Calculated properties

compound  space group  system  functional  result
trigonal Mg$_{2}$ZnO$_{3}$  P3m1  P = 6 GPa  DFT-PBEsol  lowest ω$_{opt}$(Γ) (< 0 if imaginary) 71.41 1/cm; κ$_{l}$,avg (300 K) 29.67 W/m-K; 300 K lattice thermal conductivity (LTC) transverse to the c axis 36.62 W/m-K; lattice thermal conductivity κ$_{L}$ along c at room temperature 15.77 W/m-K; orientation-averaged phonon thermal conductivity at room temperature for isotopically pure material 31.89 W/m-K
trigonal SrZn$_{2}$Bi$_{2}$  P$\bar{3}$m1  -  DFT-PBEsol  lowest ω$_{opt}$(Γ) (< 0 if imaginary) 26.88 1/cm